First-principles data

## hexagonal Ba3ZrRu2O9 (space group P6_3/mmc, No. 194), W atom occupying a Ru lattice site (WRu), substitution level 1/4
DFT (r2SCAN) results
remark: doubtful
substitution energy E_sub: -4.46 eV

## tetragonal TaMoN (space group P4/nmm, No. 129), Mn atom occupying a Mo lattice site (MnMo), substitution level 1/8
DFT (r2SCAN) results
substitution energy E_sub: 0.71 eV

## tetragonal Ti2MoPd (space group P4/mmm, No. 123), Mn atom occupying a Mo lattice site (MnMo), substitution level 1/8
DFT (r2SCAN) results
substitution energy E_sub: 0.21 eV

## tetragonal Pd5HgAs (space group P4/mmm, No. 123), Cu atom occupying a Pd lattice site (CuPd) (12-fold site), substitution level 1/20
hybrid DFT (HSE06) results
substitution energy E_sub: 0.31 eV

## Sc4SnBiN2 (space group P-6m2), P substituting for N, 1 in 8
DFT (r2SCAN) results
substitution energy E_sub: 1.46 eV

## rhombohedral double perovskite Ba2BiTaO6, La atom occupying a Ba lattice site (LaBa), substitution level 1/8
DFT (LDA) results
remark: doubtful: it includes the strain energy of another functional's geometry
substitution energy E_sub: 0.42 eV

## HfGe3O8 (space group C2/m), Si substituting for Ge (site 2 of 2), 1 in 9
DFT (PBEsol) results
substitution energy E_sub: -2.86 eV

## L12 Pt3Ag, Li atom occupying a Pt lattice site (LiPt), substitution level 1/24
MACE-MPA-0 (machine-learned potential) results
substitution energy E_sub: -1.22 eV